According to r2SCAN meta-GGA, GaAlN<sub>2</sub> (space group #156) (ε<sub>biax</sub> = +1% in the (0001) plane, all other strains zero) has a calculated smallest direct gap of 3.052 eV.
According to HSE06@PBE, AgAu<sub>3</sub>S<sub>2</sub> (space group #12) has a calculated smallest direct gap of 1.241 eV.
According to HSE06@PBE, a sheet of In3Se2S (+1% biaxial strain in its plane) has a calculated smallest direct gap of 2.186 eV.
At the HSE06 hybrid DFT level, a 2D sheet of Sn<sub>2</sub>SSe<sub>3</sub> shows a calculated smallest direct gap of 1.636 eV.
According to HSE06 hybrid DFT, Sr<sub>2</sub>ZrTiO<sub>6</sub> (space group #25) has a calculated smallest direct gap of 4.452 eV.
According to PBE0, Al4AsSb3 (space group R3m) (+2% biaxial strain in the (0001) plane) has a calculated smallest direct gap of 1.517 eV.
According to r2SCAN+rVV10, Ga<sub>3</sub>AlAs<sub>4</sub> (space group #8) has a calculated smallest direct gap of 1.226 eV. In experiments on Ga0.75Al0.25As (alloy, F-43m), the band gap is 1.81 eV (film, 300 K, direct, reflectivity).
At the HSE06@PBE level, Al<sub>2</sub>PAs (space group #115) (biaxial ε<sub>∥</sub> = -2.4%, (001) plane) shows a calculated smallest direct gap of 2.213 eV.